DFT results

PBEsol ΔSCF on HSE06 geometries gives a C atom (bonded to 1 H at 1.09 Å and 3 Si at 1.86 Å; bonded to the added H; 2.2 Å into the 4H-SiC from the interface) at a Si vacancy with added 2 H (charge -2; 2.2 Å into the 4H-SiC from the interface) in a stack of SiO2 on (11-20)-oriented SiC (4H polytype) (remark: atoms' shifts narrowly missed their lab check; one small model of the interface) a C 1s XPS peak shift toward higher binding energy relative to the mean line inside defect-free 4H-SiC of -1.08 eV, a carbon 1s chemical shift excluding final-state screening, referred to the average photoemission line inside the defect-free SiC (4H polytype) of -1.43 eV and a final-state shift ΔE_final(C 1s) vs. the mean line inside defect-free 4H-SiC of 0.35 eV.

RPBE on rescaled r2SCAN geometries gives Al3Hf (I4/mmm) (D022 structure) (remark: not checked against measurements) an area-normalized bulk ballistic conductance G_bal/A along [11-1] at 300 K of 0.474 ×10¹⁵ S/m².

LAK ΔSCF on r2SCAN geometries gives an O atom (neighbours Ga at 1.79 Å (which has 4 O), Ga at 1.91 Å (5 O), Ga at 2.01 Å (4 O); 2.52 Å from the defect) at interstitial H (charge -1; as H on metal; nearest metals Ga at 1.6 Å, Ga at 2.3 Å, Ga at 2.6 Å, Ga at 3.0 Å and Ga at 3.2 Å) in amorphous Ga-Zn oxide (Ga:Zn = 5:1) (remark: not checked against measurements; a learned potential made the glass; usually not the lowest form at this charge; without the cell's charged background, about 0.2 eV higher per unit of positive charge) an O 1s core-level shift (CLS) from the mean O binding energy in the pristine film of -0.44 eV.

r2SCAN ΔSCF on r2SCAN+rVV10 geometries predicts that a surface Pt atom (bonded to 9 Pt, and to C of the adsorbate; 0.1 Å above the adsorbate-free surface's top heavy atom; one of 3 alike) beside the adsorbed product of the step CCTBA → CO* + C11H10Co2O5* (CCTBA dissociates at its Co-C bond) on adsorbate-free Pt (111) facet (surface coverage 0.94 nm⁻²) (remark: its lab check passed, but had no case like this; the program warned about the relaxation's electronic state; the product may have lower forms) has a Pt 4f7/2 core-level binding energy (CLBE, Fermi-level reference, aligned to one measured peak) of 71.22 eV, a Pt 4f7/2 binding energy shift relative to the substrate peak of 0.16 eV, a ΔBE_initial(Pt 4f7/2) vs. substrate peak of -0.17 eV and a relaxation contribution to the Pt 4f7/2 chemical shift with respect to the substrate peak of 0.33 eV.

r2SCAN on HSE06 geometries gives aluminum on the gallium site complexed with beryllium on the gallium site (Al_Ga–Be_Ga) in monoclinic gallium oxide (S = 1/2 center of charge 0 and roughly C1 symmetry, on one Ga site coordinated by 4 O at 1.84 Å on average and another by 6 O at 2.00 Å on average) a total aluminum spin population of 0.00 electrons, a total beryllium spin population of -0.01 electrons, a total gallium spin population of -0.02 electrons and a total oxygen spin population of 1.03 electrons.

DFT (r2SCAN) gives heavily Sn-doped InN (P6₃mc) at a doping level of 4.5×10²⁰ cm⁻³ (1.39% of In replaced) (periodic dopants in the neutral charge state, lattice vectors of the r2SCAN-relaxed undoped host, spin-orbit effects omitted) (remark: the same calculation in HSE06 missed its lab check) an E_F − E_V of 1.306 eV, an increase in the optical gap ΔE_g,opt of 1.341 eV, an electron Drude effective mass of 0.335 m_e and an unscreened plasma frequency of 1.35 eV.

DD-PBE0 on HSE06 geometries gives tungsten on the hafnium site complexed with the oxygen self-interstitial (W_Hf–O_i) in HZO (Pc) (polar orthorhombic phase, Hf and Zr in alternate (001) planes, charge +1, spin 1/2, about C1 symmetry, nucleus: Zr with 8 O at 2.13 to 2.46 Å, 4.4 Å from the atom with the most spin) (remark: this charge is never the stable one) a spin-up minus spin-down electron count in the atom's Voronoi cell of 0.012 electrons.

hybrid DFT (HSE06) gives silver on the bismuth site (Ag_Bi) in BiSbTe3 (P2/m) (alloy with ordered site occupancies) (remark: a further charge may be stable; this method missed its lab check) a most positive stable charge of 0.00 e and a lowest stable charge state q of -2 e.

PBEsol on r2SCAN geometries gives densified glassy SiO2 with a single In interstitial (average of the lowest-energy sites of the cells) (remark: not checked against measurements; the glass is a bond-switching model) a (3+/+) charge transition level above the VBM of 0.39 eV and a (+/0) charge transition level above the VBM of 4.76 eV.

harmonic transition-state theory on r2SCAN+rVV10//rev-vdW-DF2 gives the reaction Rh(Me-amd)(CO)2* → Rh(CO)2* + Me-amd* on Rh(111) precovered with 7.6 CO per nm² (1.57 nm² cell, Me-amd: N,N'-dimethylacetamidinate) (remark: the same calculation in rev-vdW-DF2 missed its lab check on clean surfaces' barriers; the slab's lower magnetic state isn't used; may be too fast, as any rise to the separated fragments isn't counted) a log10 of the forward rate constant in s⁻¹ at 200 °C of 7.7, a log10 of the forward rate constant in s⁻¹ at 300 °C of 8.9 and a log10 of the forward rate constant in s⁻¹ at 400 °C of 9.7.

finite-field PBEsol predicts that those unreacted O-H bonds that were held in place (5 per cell) around the step O-SiH2I* + H2O → O-SiH2(OH)* + HI (earlier: SiH2I2 binds at O-H and loses I as HI) on α-cristobalite SiO2(101) surface with 4.9 single silanol groups per nm² (1.6 nm² supercell) (remark: not checked against measurements; each bond is taken as a local mode) has a total integrated IR intensity of their stretching bands before the step (out-of-plane polarization) of 36 km/mol.

ωB97X-D3(BJ) gives the product complex of the gas-phase abstraction Al(CH3CH(CH3)O)(CH3)2 + O → Al(CH3CH(CH2)O)(CH3)2 + OH (S = 1) a ΔS with respect to the free reactants at 298 K and 1 bar of -112.1 J/(mol K), an Al···O separation in the additional bonding contact between the reactants of 1.72 angstrom, an Al-O Mayer bond order (extra bond between the reactants) of 1.19, a Hirshfeld fragment charge (first reactant) of 0.43 e and a summed atomic spin populations Σρ_spin of the reactant 1 fragment of 1.96.

hybrid DFT (HSE06) gives N on O's site in ZrSiO4 (I41/amd) (charge +3, spin 1, about C1 symmetry, nucleus: O with 1 Si at 1.62 Å and 2 Zr at 2.16 to 2.27 Å, 2.53 Å from the atom with the most spin) (remark: this charge is never the stable one; a lower, rearranged state exists) a p contribution to the site's PAW-sphere spin magnetisation of 0.043 electrons.

HISS gives Si on Al's site next to interstitial H in α-Al2O3 (R-3c) (net spin 1 μB at charge -1 and 0 μB at charge -2, in a metastable form at charge -1) (remark: it has rearranged away from the named sites) a mass-weighted displacement ΔQ between charge states -1 and -2 of 2.21 amu^½ Å and a largest atom displacement on changing charge state, -1/-2 of 0.30 angstrom.

rev-vdW-DF2 predicts that the reaction HCHO* → CH2* + O* on Mo(110) precovered with 6.2 Br per nm² (1.12 nm² cell) (remark: not checked against measurements) has a reaction energy at infinite separation of the adsorbed species of -1.79 eV.

harmonic transition-state theory on rev-vdW-DF2 gives the reaction Ni(Cp)* → Ni* + (Cp)* on Al-terminated NiAl(100) (remark: this method missed its lab check on barriers; a much lower path may exist; the saddle is mainly another motion than the bond's breaking) a log10 of the forward rate constant in s⁻¹ at 200 °C of 2.1, a log10 of the forward rate constant in s⁻¹ at 300 °C of 3.9, a log10 of the forward rate constant in s⁻¹ at 400 °C of 5.2 and a log10 of the reverse rate constant in s⁻¹ at 300 °C, per site at unit coverages of 4.3.

rev-vdW-DF2//r2SCAN+rVV10 gives the reaction AsH2C(CH3)3(g) + Cl* → AsHC(CH3)3* + HCl(g) (exchange with a surface group; the molecule's H atom bonds to the surface group's Cl atom, and the rest of the molecule stays on the surface) at a surface In atom on otherwise bare InAs(110) (neighbouring As site occupied by H, cell area 1.57 nm²) (remark: not checked against measurements; a lower path may exist; no saddle was found; the barrier may be largely the molecule's release from another site) an activation energy from the adsorbed state of 1.54 eV.

ωB97X-D3(BJ) predicts that the gas-phase conversion of Hf(NH2)F3 to Hf(NH2)2F2 via protonolysis by NH3 with release of HF has a ΔS_rxn at 298 K and 1 bar of -6.3 J/(mol K) and a ΣZPE(products) − ΣZPE(reactants) of -6.0 kJ mol⁻¹.

rev-vdW-DF2//r2SCAN+rVV10 gives the ligand transfer F* + SiHCl(CH3)2 → Cl* + SiHF(CH3)2, which hands Cl to a top Ga atom (originally bonded to 5 F) on GaF3 in the amorphous phase (surface unit cell of 1.39 nm²) (remark: not checked against measurements; one site of one small amorphous model) an adsorption energy of the reactant in the initial state, negative when bound of -0.53 eV, a reaction energy from the separated reactants to the separated products of -0.74 eV, a ΔE_rxn (separated reactants → adsorbed products, before desorption) of -1.17 eV and an E_des of the gaseous product of 0.43 eV.

harmonic transition-state theory on RPBE//rev-vdW-DF2 gives the reaction CH3CH(CH3)OH* → CH3CH(CH2)OH* + H* on Ir(111) precovered with 1.9 hfac per nm² (1.61 nm² cell, hfac: hexafluoroacetylacetonate) (remark: may be too fast, as any rise to the separated fragments isn't counted; the reactant is unbound in this method, so this means little) a log10 of the forward rate constant in s⁻¹ at 200 °C of 5.8, a log10 of the forward rate constant in s⁻¹ at 300 °C of 7.0 and a log10 of the forward rate constant in s⁻¹ at 400 °C of 7.9.

PW6B95-D3(BJ)//ωB97X-D3(BJ) gives the gas-phase reaction Ru(acac)2(CO) + C6H5OH → RuH(OC6H5)(acac)2(CO) (second reactant: a molecular model of a phenolic hydroxyl; surface modeled: an oxidised carbon mask, or a resist; acac: acetylacetonate) (remark: not checked against measurements; a species has a lower, rearranged form; the path may end in a higher isomer of the product; a species is a high-lying triplet, not what would really form) an enthalpy of reaction at 298 K of 187.9 kJ mol⁻¹.

r2SCAN on HSE06 geometries predicts that technetium on the titanium site (Tc_Ti) in rutile titanium dioxide (P4_2/mnm) (charge -1, spin 1, about D2h symmetry, nucleus: Ti with 6 O at 1.92 to 1.98 Å, 3.6 Å from the atom with the most spin, mean of 4 alike) (remark: hardly checked against measurements for such a metal; the orbital term is left out, and may be large; in a test radical the isotropic part was over 25% off the all-electron value) has a ⁴⁷Ti anisotropic hyperfine coupling b (A∥ = a + 2b) of 0.10 MHz.

ωB97M-V/C-PCM//B3LYP-D4 gives Si–O bond cleavage in SiF3-OSi(OH)3 (a cluster model of SiO2) by OH⁻ in aqueous solution (2 added explicit waters, c(etchant) = 1 mol/L, along the associative path) (remark: this method missed its lab check; in ωB97M-V/SMD it lies below a neighboring minimum, so is no barrier from that side) a ΔG‡(TS2) with respect to the separated reactants for Si–O bond formation at 25 °C of -75.5 kJ mol⁻¹.

hybrid DFT (HSE06) predicts that nitrogen on the oxygen site complexed with zinc on the indium site (N_O–Zn_In) in bixbyite indium oxide (Ia-3) (charge +3, spin 1/2, on the In site with 6 O at a mean 2.19 Å, about C1 symmetry, nucleus: Zn with 1 N at 1.93 Å and 3 O at 1.93 to 1.95 Å, part of the defect, 1.93 Å from the atom with the most spin) (remark: the isotropic part lacks core polarization) has a ⁶⁷Zn principal hyperfine coupling constant (smallest in magnitude) of 10.0 MHz, an intermediate-magnitude principal value of the ⁶⁷Zn hyperfine tensor of 10.7 MHz and a largest-magnitude principal value of the ⁶⁷Zn hyperfine tensor of 25.1 MHz.